Calculated properties

compound, space group, case, method, remark, computed band-gap energy [eV], experimental value
AgNbS3, R3c, -, LAK, -, 0.49, -
monoclinic Ge2SiN4, Pm, -, HSE06@PBE, -, 4.42, -
orthorhombic MoNBr, Cmmm, external pressure of 6 GPa, HSE03, -, 0.00, -
VMo3P4, Pmm2, +3% uniaxial strain along [001], LAK, -, 0.00, -
tetragonal Rb2FBr, P4/mbm, external pressure of 8 GPa, PBE+D3(BJ), -, 4.83, -
trigonal GaAlPSb, P3m1, -, r2SCAN, -, 0.74, -
monoclinic MoV3O8, Cm, external pressure of 6 GPa, r2SCAN, -, 0.00, -
orthorhombic PZT 50/50, Pmm2, "biaxially strained by +1% in the (001) plane, cell otherwise fixed", LDA, -, 2.25, -
tetragonal ordered W0.5Mo0.5O3, P4mm, -, vdW-DF-cx, doubtful: the gap is so narrow that the bands may be crossed or inverted, 0.08, -
rhombohedral ScIn2GaO6, R3, (10-10)-plane biaxial strain: -3%, RPBE, -, 2.59, -
YScInN3, Imm2, -, BLYP, -, 1.20, -
orthorhombic Nb7WCN5, Amm2, -, PBE, -, 0.00, -
V2Si3C3Sn2, P3m1, -, rev-vdW-DF2, -, 0.00, -
monoclinic ordered Ge1.5Si1.5N4, Cc, external pressure of 5 GPa, HSE06@PBE, -, 5.25, -
tetragonal Cu3Ag3Sn2, P4mm, (001)-plane biaxial strain: -1.5%, r2SCAN, -, 0.00, -
HfGeO4, Cmmm, -, PBE0@PBE, -, 3.97, -
rhombohedral Bi3Se4, R-3m, +1.6% axial strain in the [1-100] direction, PBE+D3(BJ), -, 0.00, -
rhombohedral yttria, R-3c, "biaxially strained by +1.5% in the (0001) plane, cell otherwise fixed", HSE06@PBE, -, 5.93, unstrained Y2O3 (Ia-3): band gap 5.6 eV (approximate)
HfZrSn2S8, P3m1, +0.8% biaxial strain in the (0001) plane, HSE06@PBE, -, 1.90, -
ZrTi3O8, P-4m2, "-3.6% biaxial strain in the (110) plane, other dimensions held", GFN1-xTB (tight binding), -, 1.51, -
trigonal InGaAlP3, P3m1, (11-20)-plane biaxial strain: +2.25%, PBEsol, -, 0.88, -
MgAl2ZrO6, R32, -, r²SCANh, -, 5.15, -
monoclinic KCr3O8, C2/m, ferromagnetic order, PBE0, -, 3.28, -
PbCdSeTe, R3m, -, HSE06, -, 0.47, -
TaTiWMo, Pmmn, +1.5% uniaxial strain along [100], PBE, -, 0.00, -
tetragonal LaLuAl2O6, P4/mmm, -, r2SCAN, -, 3.74, -
monoclinic CsLuC2O6, C2/c, external pressure of 10 GPa, HSE06@PBE, -, 6.72, -
orthorhombic Ru3NiCuAl3, Amm2, (001)-plane biaxial strain: +1%, PBEsol, -, 0.00, -
orthorhombic ordered Ge0.5Si0.5O2, Cmmm, "uniaxially strained by +3% along [010], zero transverse strain", r²SCAN0, -, 5.99, -
trigonal La3AlO6, P3m1, -, HSE06@PBE, -, 3.81, -
orthorhombic RuIn2, Fddd, -, rev-vdW-DF2, -, 0.00, -
orthorhombic GaAlNAs, Pmm2, -2% axial strain in the [001] direction, PBE+D3(BJ), -, 0.00, -